Simulation summary

PBEsol on HSE06 geometries predicts that an interstitial iron atom in baddeleyite-type HfO2 (charge -1, spin 1/2, about C1 symmetry, nucleus: Hf with 7 O at 2.08 to 2.28 Å and 1 Fe at 2.74 Å, 2.74 Å from the atom with the most spin) has a Voronoi atomic spin population ρ of -0.043 electrons.
r2SCAN on HSE06 geometries gives an iron substitutional in Si (charge 0, spin 2, about Cs symmetry, nucleus: Si with 3 Si at 2.34 to 2.36 Å and 1 Fe at 2.44 Å, 2.44 Å from the atom with the most spin) a Voronoi atomic spin population ρ of -0.041 electrons.
hybrid DFT (HSE06) gives a boron dopant on a carbon site in 3C-CSi (3C polytype, charge +1, spin 1, about C3v symmetry, nucleus: Si with 3 C at 1.86 to 1.88 Å and 1 B at 2.02 Å, 2.02 Å from the atom with the most spin, mean of 3 alike) (remark: the ground state is unsure) a Voronoi atomic spin population ρ of 0.095 electrons, a local p-channel spin population (PAW-sphere projection) of 0.050 electrons and a d-orbital spin population in the atom's PAW sphere of 0.020 electrons.
PBEsol on HSE06 geometries gives W on In's site next to a vacancy of Ga in InGaZnO4 (P2/m) (Ga and Zn ordered in rows, charge +2, spin 1, on the In site with 6 O at a mean 2.19 Å, about C1 symmetry, nucleus: W with 7 O at 1.79 to 2.44 Å, part of the defect, 4.5 Å from the atom with the most spin) a Voronoi atomic spin population ρ of -0.001 electrons.
PBEsol on HSE06 geometries gives N on O's site next to interstitial Zn in wurtzite ZnO (P63mc) (charge +2, spin 1/2, about C1 symmetry, nucleus: Zn with 3 O at 1.85 to 2.20 Å, 1 N at 1.97 Å and 2 Zn at 2.48 to 2.67 Å, 1.97 Å from the atom with the most spin) a Voronoi atomic spin population ρ of 0.012 electrons.
r2SCAN on HSE06 geometries predicts that an interstitial tantalum atom in beta-N4Si3 (P6_3/m, No. 176) (charge 0, spin 1/2, about S6 symmetry, nucleus: Si with 4 N at 1.73 to 1.74 Å, 5.76 Å from the atom with the most spin, mean of 6 alike) has a Voronoi atomic spin population ρ of 0.000 electrons.
DD-PBE0 on HSE06 geometries predicts that a chromium dopant on a silicon site in low quartz (O2Si) (charge 0, spin 1, about C2 symmetry, nucleus: Cr with 4 O at 1.74 Å, part of the defect and with the most spin) has a Voronoi atomic spin population ρ of 1.849 electrons.
hybrid DFT (HSE06) predicts that a vacancy of O next to a vacancy of Si in Si2N2O (Cmc21) (charge -3, spin 1/2, about C1 symmetry, nucleus: Si with 3 N at 1.74 to 1.76 Å, with the most spin) has a Voronoi atomic spin population ρ of 0.682 electrons, a Ns↑ − Ns↓ in the atom's PAW sphere of 0.121 electrons, a local p-channel spin population (PAW-sphere projection) of 0.176 electrons and a d-orbital spin population in the atom's PAW sphere of 0.010 electrons.
r2SCAN on HSE06 geometries predicts that a vacancy of O next to a vacancy of Si in HfSiO4 (I41/amd) (charge -1, spin 1/2, about C1 symmetry, nucleus: Si with 4 O at 1.62 to 1.63 Å, 3.74 Å from the atom with the most spin) (remark: this charge is never the stable one) has a Voronoi atomic spin population ρ of 0.010 electrons.